DFT results

low-cristobalite SiO<sub>2</sub>(101) (single-silanol coverage: 4.9 nm⁻²), band of the Si-O stretch of OH bonded to Si (mixed with the bend of OH bonded to Si; motion of the slab's own bonds; the higher in wavenumber of 2 such; 4 modes per cell), 1.6 nm² supercell by GGA-PBEsol → mean length of the bonds involved in the stretch 1.641 Å